Computed values

| Compound | System | Functional | Remark | Local magnetic moment on the Co solute [μ_B] |
|---|---|---|---|---|
| Σ7(321)[-111] symmetric tilt GB of CsCl-type NiAl with Co replacing Al | solute coverage of 3.26 nm⁻² | DFT-PBEsol | - | 1.19 |
| cobalt at a Σ3 (112)[1-10] symmetrical tilt grain boundary in face-centered cubic iridium | replacing Ir, 2.76 solute atoms per nm² | DFT-r2SCAN | the functionals differ on the solute's moment | 2.02 |